First-principles data

crystal; space group; system; theory; result; expt.
CdSn4Te; P-3m1, #164; -; PBEsol; "ρ_calc 5.66 g cm⁻³; decomposition energy ΔEd (compound minus competing phases) 118 meV atom⁻¹; density of states at the Fermi level 0.23 per eV per atom"; -
Bi6CuZr6S19Cl5; P21/m; -; r2SCAN+rVV10; "ρ_calc 4.93 g cm⁻³; decomposition energy ΔEd (compound minus competing phases) 48 meV atom⁻¹; atomization energy per atom 4.46 eV/atom"; -
N3RuTa4; P-6m2, #187; -; r²SCAN; "ρ_calc 14.93 g cm⁻³; decomposition energy ΔEd (compound minus competing phases) 139 meV atom⁻¹; atomization energy per atom 7.55 eV/atom; density of states at the Fermi level 0.44 per eV per atom"; -
Ge2Nb; Fddd, #70; -; r²SCAN; "ρ_calc 8.13 g cm⁻³; decomposition energy ΔEd (compound minus competing phases) 24 meV atom⁻¹; atomization energy per atom 5.02 eV/atom; density of states at the Fermi level 0.36 per eV per atom"; Ge2Nb (CrSi2 type, P6222): density = 8.295 g/cm³ (X-ray density)
Ca4O5Pd; I4/m, #87; NM calculation; r2SCAN+rVV10; "ρ_calc 4.41 g cm⁻³; atomization energy per atom 5.39 eV/atom; density of states at the Fermi level 0.973 per eV per atom"; -
La3TaSeS6; P63; -; r²SCAN; "ρ_calc 5.07 g cm⁻³; decomposition energy ΔEd (compound minus competing phases) 37 meV atom⁻¹; atomization energy per atom 5.64 eV/atom"; -
Zr5CSb3; P63/mcm; -; r²SCAN; "ρ_calc 7.70 g cm⁻³; decomposition energy ΔEd (compound minus competing phases) -11 meV atom⁻¹; atomization energy per atom 5.74 eV/atom; density of states at the Fermi level 0.69 per eV per atom"; -
Br7Cs6; P2/m, #10; -; r2SCAN+rVV10; "ρ_calc 4.37 g cm⁻³; decomposition energy ΔEd (compound minus competing phases) 15 meV atom⁻¹; atomization energy per atom 3.05 eV/atom"; -
Cu4Al3Te7; Imm2; -; r²SCAN; "ρ_calc 5.39 g cm⁻³; decomposition energy ΔEd (compound minus competing phases) 5 meV atom⁻¹; atomization energy per atom 3.39 eV/atom; density of states at the Fermi level 0.29 per eV per atom"; -
Ca2O4Sn; Pbam, #55; -; r²SCAN; "ρ_calc 4.79 g cm⁻³; decomposition energy ΔEd (compound minus competing phases) -28 meV atom⁻¹; atomization energy per atom 5.40 eV/atom"; -
TlBe31AsTe31; P1; -; r²SCAN; "ρ_calc 5.11 g cm⁻³; decomposition energy ΔEd (compound minus competing phases) 24 meV atom⁻¹; atomization energy per atom 3.45 eV/atom"; -
MoS6Ta3; P6322, #182; -; r2SCAN+D4; "ρ_calc 7.86 g cm⁻³; decomposition energy ΔEd (compound minus competing phases) 19 meV atom⁻¹; density of states at the Fermi level 0.11 per eV per atom"; -
Ca3Lu8O16Sr; Pm, #6; -; r²SCAN; "ρ_calc 8.29 g cm⁻³; decomposition energy ΔEd (compound minus competing phases) 26 meV atom⁻¹; atomization energy per atom 6.79 eV/atom"; -
CrGeTe2; P4/mmm, #123; -; r2SCAN+rVV10; "ρ_calc 6.43 g cm⁻³; decomposition energy ΔEd (compound minus competing phases) 140 meV atom⁻¹; atomization energy per atom 3.38 eV/atom; density of states at the Fermi level 0.24 per eV per atom"; -
InN2Ta; Pbca, #61; -; r²SCAN; "ρ_calc 7.66 g cm⁻³; decomposition energy ΔEd (compound minus competing phases) 238 meV atom⁻¹; atomization energy per atom 5.61 eV/atom"; -
Al15C32HfLu20Pa3Zr; P1, #1; -; r²SCAN; "ρ_calc 8.85 g cm⁻³; decomposition energy ΔEd (compound minus competing phases) 26 meV atom⁻¹; atomization energy per atom 6.33 eV/atom; density of states at the Fermi level 0.03 per eV per atom"; -
GaW4; Cmme, #67; -; r²SCAN; "ρ_calc 16.82 g cm⁻³; decomposition energy ΔEd (compound minus competing phases) 130 meV atom⁻¹; atomization energy per atom 6.83 eV/atom; density of states at the Fermi level 0.51 per eV per atom"; -
C8Hf4NaSb2Ta5; R-3m, #166; -; r²SCAN; "ρ_calc 11.94 g cm⁻³; decomposition energy ΔEd (compound minus competing phases) 61 meV atom⁻¹; atomization energy per atom 7.38 eV/atom; density of states at the Fermi level 0.34 per eV per atom"; -
Al7AtAu23La16Ni; P1, #1; -; r²SCAN; "ρ_calc 10.27 g cm⁻³; decomposition energy ΔEd (compound minus competing phases) 52 meV atom⁻¹; density of states at the Fermi level 0.59 per eV per atom"; -
Sb2Te3; C2/m, #12; -; r2SCAN+D4; "ρ_calc 6.18 g cm⁻³; decomposition energy ΔEd (compound minus competing phases) -32 meV atom⁻¹"; Sb2Te3 (rhombohedral, R-3m): density = 6.5 g/cm³
InLa4RbTe4; P2/m, #10; -; r2SCAN+rVV10; "ρ_calc 5.72 g cm⁻³; decomposition energy ΔEd (compound minus competing phases) 49 meV atom⁻¹; atomization energy per atom 4.57 eV/atom; density of states at the Fermi level 0.24 per eV per atom"; -
Cs3Ge7La8Se9; Cm, #8; -; r²SCAN; "ρ_calc 5.16 g cm⁻³; decomposition energy ΔEd (compound minus competing phases) 121 meV atom⁻¹; atomization energy per atom 4.59 eV/atom; density of states at the Fermi level 0.33 per eV per atom"; -
Ga2NiSc; Cmcm, #63; -; r²SCAN; "ρ_calc 6.60 g cm⁻³; decomposition energy ΔEd (compound minus competing phases) -44 meV atom⁻¹; atomization energy per atom 4.27 eV/atom; density of states at the Fermi level 0.36 per eV per atom"; -
BaLa2GeSe2; Pmma; -; r2SCAN+rVV10; "ρ_calc 5.67 g cm⁻³; decomposition energy ΔEd (compound minus competing phases) 46 meV atom⁻¹; atomization energy per atom 5.23 eV/atom; density of states at the Fermi level 0.10 per eV per atom"; -